Simulation summary

amorphous Ga-Zn-O with Ga:Zn = 1:2, O atom (bonded to 1 Ga and 2 Zn; 2.35 Å from the defect) at interstitial H (charge +1; as a hydroxyl; nearest metals Ga at 2.5 Å, Zn at 2.6 Å, Zn at 2.7 Å, Ga at 2.8 Å and Zn at 3.0 Å)
functional: DFT-r2SCAN
remark: not checked against measurements; a learned potential made the glass; includes a lasting rearrangement of the glass; without the cell's charged background, about 0.2 eV higher per unit of positive charge; with the core hole its sign may differ
initial-state O 1s core-level shift (CLS) from the mean O binding energy in the defect-free film: -0.22 eV
O 1s binding energy shift without final-state effects, relative to the same atom in the absence of the defect: 0.10 eV

amorphous In-Ga-O with In:Ga = 3:1, O atom (bonded to 3 In and 1 Ga; 3.61 Å from the defect) at an O vacancy (charge +2; the missing O was bonded to 2 In and 2 Ga; nearest metals Ga at 2.3 Å, In at 2.3 Å, Ga at 2.4 Å, In at 2.6 Å and Ga at 3.4 Å)
functional: DFT-r2SCAN
remark: not checked against measurements; a learned potential made the glass; includes a lasting rearrangement of the glass; without the cell's charged background, about 0.2 eV higher per unit of positive charge; with the core hole its sign may differ
initial-state O 1s core-level shift (CLS) from the mean O binding energy in the defect-free film: 0.26 eV
O 1s binding energy shift without final-state effects, relative to the same atom in the absence of the defect: 0.04 eV

amorphous Ga-Zn-O with Ga:Zn = 2:1, O atom (bonded to 2 Ga and 1 Zn; 3.09 Å from the defect) at an O vacancy holding two H (charge +2; as one H on metal and a hydroxyl; the missing O was bonded to 2 Ga and 1 Zn; nearest metals Ga at 1.7 Å, Zn at 2.0 Å, Ga at 2.5 Å, Zn at 2.9 Å and Ga at 3.1 Å)
functional: DFT-r2SCAN
remark: not checked against measurements; a learned potential made the glass; includes a lasting rearrangement of the glass; without the cell's charged background, about 0.2 eV higher per unit of positive charge; with the core hole its sign may differ
initial-state O 1s core-level shift (CLS) from the mean O binding energy in the defect-free film: 0.48 eV
O 1s binding energy shift without final-state effects, relative to the same atom in the absence of the defect: 0.54 eV

amorphous Ga-Zn oxide (Ga:Zn = 5:1), O atom (bonded to 1 Ga and 2 Zn; to 2 Ga and 2 Zn without the defect; 3.31 Å from the defect) at interstitial H (charge -1; as a hydroxyl; nearest metals Zn at 2.5 Å, Ga at 2.5 Å, Ga at 2.6 Å, Ga at 2.6 Å and Ga at 2.8 Å)
functional: DFT-r2SCAN
remark: not checked against measurements; a learned potential made the glass; metals trap two of the electrons; without the cell's charged background, about 0.2 eV higher per unit of positive charge; with the core hole its sign may differ
initial-state O 1s core-level shift (CLS) from the mean O binding energy in the defect-free film: 0.03 eV
O 1s binding energy shift without final-state effects, relative to the same atom in the absence of the defect: 0.13 eV

amorphous Ga-Zn oxide (Ga:Zn = 1:1), O atom (bonded to 3 Ga; 3.37 Å from the defect) at an O vacancy (charge +2; the missing O was bonded to 2 Ga and 1 Zn; nearest metals Ga at 3.0 Å, Zn at 3.0 Å, Ga at 3.0 Å, Ga at 3.0 Å and Ga at 3.7 Å)
functional: DFT-r2SCAN
remark: not checked against measurements; a learned potential made the glass; includes a lasting rearrangement of the glass; without the cell's charged background, about 0.2 eV higher per unit of positive charge; with the core hole its sign may differ
initial-state O 1s core-level shift (CLS) from the mean O binding energy in the defect-free film: 0.55 eV
O 1s binding energy shift without final-state effects, relative to the same atom in the absence of the defect: 0.19 eV

a-In–Ga–Zn–O with cation ratio In:Ga:Zn = 3:1:1, O atom (neighbours In at 2.12 Å (which has 5 O), In at 2.16 Å (5 O), In at 2.20 Å (6 O), In at 2.24 Å (5 O); 2.73 Å from the defect) at an O vacancy holding one H (charge -1; as H on metal; the missing O was bonded to 4 In; nearest metals In at 2.1 Å, In at 2.1 Å, In at 2.5 Å, In at 2.6 Å and In at 2.8 Å)
functional: DFT-r2SCAN
remark: not checked against measurements; a learned potential made the glass; it may ionize in a larger cell; metals trap two of the electrons, and in HSE06 such forms are almost never as stable as charge +1; without the cell's charged background, about 0.2 eV higher per unit of positive charge; with the core hole its sign may differ
initial-state O 1s core-level shift (CLS) from the mean O binding energy in the defect-free film: -0.34 eV
O 1s binding energy shift without final-state effects, relative to the same atom in the absence of the defect: -0.31 eV

amorphous InGaZnO4 of low density (4.75 g/cm³), O atom (bonded to 1 In and 2 Ga; 3.71 Å from the defect) at an O vacancy holding two H (charge 0; as two H on metals; the missing O was bonded to 2 In, 1 Ga and 1 Zn; nearest metals In at 2.0 Å, Ga at 2.3 Å, Zn at 2.6 Å, In at 2.6 Å and Zn at 3.5 Å)
functional: DFT-r2SCAN
remark: not checked against measurements; a learned potential made the glass; includes a lasting rearrangement of the glass; with the core hole its sign may differ
initial-state O 1s core-level shift (CLS) from the mean O binding energy in the defect-free film: -0.16 eV
O 1s binding energy shift without final-state effects, relative to the same atom in the absence of the defect: 0.20 eV

amorphous In-Ga oxide (In:Ga = 2:1), O atom (bonded to 2 In and 1 Ga; 3.02 Å from the defect) at an O vacancy with one H 4.1 Å away (charge -1; as H on metal; the missing O was bonded to 1 In and 2 Ga; the metals nearest to the vacant site are In at 1.6 Å, In at 1.6 Å, In at 2.9 Å, In at 3.2 Å and Ga at 3.5 Å)
functional: DFT-r2SCAN
remark: not checked against measurements; a learned potential made the glass; metals trap two of the electrons, and in HSE06 such forms are almost never as stable as charge +1; without the cell's charged background, about 0.2 eV higher per unit of positive charge; with the core hole its sign may differ
initial-state O 1s core-level shift (CLS) from the mean O binding energy in the defect-free film: -0.21 eV
O 1s binding energy shift without final-state effects, relative to the same atom in the absence of the defect: -0.22 eV

a-In–Ga–Zn–O with cation ratio In:Ga:Zn = 1:4:1, O atom (bonded to 2 Ga and 1 Zn; 3.61 Å from the defect) at interstitial H (charge -1; as H on metal; nearest metals Ga at 1.6 Å, Ga at 2.1 Å, In at 3.1 Å, Ga at 3.3 Å and Ga at 3.4 Å)
functional: DFT-r2SCAN
remark: not checked against measurements; a learned potential made the glass; usually not the lowest form at this charge; includes a lasting rearrangement of the glass; without the cell's charged background, about 0.2 eV higher per unit of positive charge; with the core hole its sign may differ
initial-state O 1s core-level shift (CLS) from the mean O binding energy in the defect-free film: 0.48 eV
O 1s binding energy shift without final-state effects, relative to the same atom in the absence of the defect: 0.10 eV

amorphous In-Ga-O with In:Ga = 1:2, O atom (bonded to 2 In and 2 Ga; 3.71 Å from the defect) at an O vacancy holding one H (charge +1; as H on metal; the missing O was bonded to 1 In and 3 Ga; nearest metals Ga at 1.9 Å, Ga at 1.9 Å, Ga at 2.2 Å, In at 2.3 Å and Ga at 3.4 Å)
functional: DFT-r2SCAN
remark: not checked against measurements; a learned potential made the glass; without the cell's charged background, about 0.2 eV higher per unit of positive charge; with the core hole its sign may differ
initial-state O 1s core-level shift (CLS) from the mean O binding energy in the defect-free film: 0.43 eV
O 1s binding energy shift without final-state effects, relative to the same atom in the absence of the defect: 0.22 eV

a-In–Ga–Zn–O with cation ratio In:Ga:Zn = 2:3:1, O atom (bonded to 2 In, 1 Ga and 1 Zn; 3.14 Å from the defect) at interstitial H (charge +1; as a hydroxyl; nearest metals Ga at 2.3 Å, Ga at 2.5 Å, Ga at 2.5 Å, Ga at 2.9 Å and Zn at 3.0 Å)
functional: DFT-r2SCAN
remark: not checked against measurements; a learned potential made the glass; includes a lasting rearrangement of the glass; without the cell's charged background, about 0.2 eV higher per unit of positive charge; with the core hole its sign may differ
initial-state O 1s core-level shift (CLS) from the mean O binding energy in the defect-free film: 0.48 eV
O 1s binding energy shift without final-state effects, relative to the same atom in the absence of the defect: 0.35 eV

a-In–Ga–Zn–O with cation ratio In:Ga:Zn = 4:2:3, O atom (bonded to 3 In; to 3 In and 1 Zn without the defect; 2.76 Å from the defect) at an O vacancy holding two H (charge 0; as two H on metals; the missing O was bonded to 1 In, 1 Ga and 2 Zn; nearest metals Ga at 1.6 Å, Zn at 1.9 Å, In at 2.5 Å, Zn at 2.7 Å and Zn at 3.4 Å)
functional: DFT-r2SCAN
remark: not checked against measurements; a learned potential made the glass; with the core hole its sign may differ
initial-state O 1s core-level shift (CLS) from the mean O binding energy in the defect-free film: -0.17 eV
O 1s binding energy shift without final-state effects, relative to the same atom in the absence of the defect: -0.20 eV